DFT results

MgAg2SiS4 (I-4); r2SCAN; hole mass (harmonic mean over directions): 1.113 m_e
SrZnCdF6 (P312); SOGGA; hole mass (harmonic mean over directions): 4.404 m_e; shear modulus (Hill average): 21.82 GPa; Young's modulus (Hill average): 59.07 GPa; highest zone-centre vibration of the computed cell: 422.8 cm⁻¹; energy of mixing from SrZn2F6 and SrCd2F6 in the P-31m structure: 5.969 meV/atom; Poisson's ratio (Hill average): 0.354
VPb2I6 (C2/m); N12; hole mass (harmonic mean over directions): 1.647 m_e; largest spin moment on one atom: 2.600 μB
Rb3KI4 (Cmmm); r2SCAN; hole mass (harmonic mean over directions): 1.186 m_e
KNaCs2Se2 (P4mm); PBEsol; hole mass (harmonic mean over directions): 1.579 m_e; median energy of the optical transitions: 4.648 eV
MgSiPAs (I212121); r2SCAN; hole mass (harmonic mean over directions): 0.318 m_e; shear modulus (Hill average): 35.35 GPa; Young's modulus (Hill average): 91.27 GPa; Poisson's ratio (Hill average): 0.291; longitudinal speed of sound in a polycrystal: 6.337 km/s
YLuGa2Te6 (Cm); r2SCAN+D3(BJ); hole mass (harmonic mean over directions): 0.347 m_e; highest zone-centre vibration of the computed cell: 224.2 cm⁻¹; energy of mixing from LuGaTe3 and YGaTe3 in the Cmc21 structure: 0.440 meV/atom
Na4H2O2BrCl (Pm); mTASK (remark: doubtful); hole mass (harmonic mean over directions): 1.787 m_e
BiNbO4 (I41/a); r2SCAN+rVV10; hole mass (harmonic mean over directions): 1.234 m_e
Hf3S4Se2 (Cm); r2SCAN+D3(BJ); hole mass (harmonic mean over directions): 0.345 m_e; highest zone-centre vibration of the computed cell: 323.6 cm⁻¹
Ca4Si2SeS7 (Pm); PBEsol; hole mass (harmonic mean over directions): 1.035 m_e; shear modulus (Hill average): 19.13 GPa; Young's modulus (Hill average): 49.56 GPa; highest zone-centre vibration of the computed cell: 532.2 cm⁻¹; energy of mixing from Ca2SiS4 and Ca2SiSe4 in the Ama2 structure: 12.48 meV/atom; Poisson's ratio (Hill average): 0.295
Lu2MoO6 (I-42m); TASK (remark: doubtful); hole mass (harmonic mean over directions): 2.062 m_e
Cs3AsS3 (R3m); TASK (remark: doubtful); hole mass (harmonic mean over directions): 3.109 m_e
AgCo2BO4 (I-42m); HSE12 (remark: not the ground state); hole mass (harmonic mean over directions): 1.304 m_e; largest spin moment on one atom: 2.703 μB
LuAuTe2 (R-3m); PBEsol; hole mass (harmonic mean over directions): 0.260 m_e; shear modulus (Hill average): 7.26 GPa; Young's modulus (Hill average): 20.54 GPa; elastic constant C11: 40.69 GPa; elastic constant C12: 21.85 GPa
ZnSiPAs (Cc); MVS; hole mass (harmonic mean over directions): 0.277 m_e